First-principles data

alpha-As₂Te₃ (C2/m), 2D form, 1-layer-thick film
functional: PBE+D3(BJ)
hole effective mass (harmonic mean over directions): 0.264 m0

triclinic WIn₂Al₄O₁₂ (P1)
functional: TPSS
hole effective mass (harmonic mean over directions): 1.446 m0

trigonal PbSbAsO₆ (P312)
functional: PBEsol
hole effective mass (harmonic mean over directions): 0.635 m0
mixing enthalpy with respect to P3̄1m PbSb₂O₆ and P3̄1m PbAs₂O₆: 12.63 meV/atom
G_Hill: 49.16 GPa
VRH-averaged elastic modulus E: 128.9 GPa
largest normal-mode wavenumber at the simulation cell's Brillouin-zone center: 657.9 1/cm
Poisson's ratio ν_H in the Hill approximation: 0.310

monoclinic Sn₂GeW₃O₁₅ (Cm)
functional: r2SCAN
remark: doubtful
hole effective mass (harmonic mean over directions): 3.817 m0

hexagonal Al₂Bi₂Cu₂S₃Cl₈ (P6₃/m), 2D form, number of layers: 2
functional: vdW-DF-C09
hole effective mass (harmonic mean over directions): 0.311 m0

rhombohedral Bi2Te3 (R-3m), sheet, 2 layers
functional: r²SCAN+D3(BJ)
remark: doubtful
hole effective mass (harmonic mean over directions): 2.951 m0

3R-MoSSe, 2D form, number of layers: 2
functional: LDA
hole effective mass (harmonic mean over directions): 0.966 m0

monoclinic Zn₅S₃Te₂ (C2)
functional: PBEsol
hole effective mass (harmonic mean over directions): 0.301 m0

InScAl2O6 (Cm)
functional: r2SCAN
hole effective mass (harmonic mean over directions): 2.213 m0

rhombohedral AlInY₂O₆ (R3)
functional: PBEsol
remark: doubtful
hole effective mass (harmonic mean over directions): 3.210 m0

cubic In₄CdMgO₈ (F4̄3m)
functional: WC
remark: doubtful
hole effective mass (harmonic mean over directions): 7.601 m0

monoclinic SnGeSi₂O₈ (C2)
functional: PBE
hole effective mass (harmonic mean over directions): 3.501 m0
mixing enthalpy with respect to C2221 SnSiO₄ and C2221 GeSiO₄: 1.301 meV/atom